Simulation summary

Formula & System & Theory & Remark & Result \\
\hline
α-cristobalite SiO$_{2}$(101) surface with 4.9 single silanol groups per nm² & band of the symmetric N-C stretch of CH3 bonded to N (3 modes per cell) at the reacting site after the step Zn-O-H* + Hf(NMe2)4 → Zn-O-Hf(NMe2)3* + HNMe2 (earlier: ZnMe2 binds at O-H and loses Me as CH4, then H2O replaces the grafted group's Me with OH, releasing CH4), simulation cell of 1.6 nm² & DFT (PBEsol) & not checked against measurements; the product may have lower forms & infrared band strength per cell for out-of-plane polarisation 15 km/mol \\
Si(100)-(2×1), with one H on each dimer atom & band of the bend of SiH bonded to three Si (12 modes per cell) at the reacting site before the step Si-H* + Ru(EtCp)(dmpd) → Si-Ru(EtCp)* + Hdmpd (dmpd = 2,4-dimethylpentadienyl), 1.2 nm² cell & DFT (PBEsol) & not checked against measurements; rough, from few k-points & IR intensity per cell summed over both in-plane directions 3500 km/mol \\
amorphous InGaZnO$_{4}$ with 6.9 OH/nm² & band of the bend of OH bonded to Ga and In (the lower in wavenumber of 2 such; one mode per cell) at the reacting site after the step O-H* + TiCl4 → O-TiCl3* + HCl, simulation cell of 1.2 nm² & DFT (PBEsol) & not checked against measurements; one small patch, and a learned potential made the glass; the product may have lower forms; rough, from few k-points & IR intensity per cell summed over both in-plane directions 92 km/mol \\
hydroxylated α-Al$_{2}$O$_{3}$(0001) slab bearing 15.3 bridging OH per square nanometer of surface & band of the O-H stretch of OH bonded to two Al (the lower in wavenumber of 2 such; one mode per cell) at the reacting site before the step O-H* + Si(nPr)Cl3 → O-Si(nPr)Cl2* + HCl, simulation cell of 1.4 nm² & r2SCAN+rVV10 & not checked against measurements & infrared band strength per cell for out-of-plane polarisation 7.1 km/mol \\